DFT results

DFT-HSE06 run on gallium mononitride, Cd_Ga–Cd_Ga pair, charge -1, spin 1/2, about Cs symmetry, nucleus: Ga with 4 N at 1.92 to 1.96 Å, 4.59 Å from the atom with the most spin, mean of 2 alike (remark: the isotropic part lacks core polarization) finished: ⁶⁹Ga isotropic hyperfine coupling = -18.3 MHz, ⁶⁹Ga anisotropic hyperfine parameter b (A∥ = a + 2b) = 0.84 MHz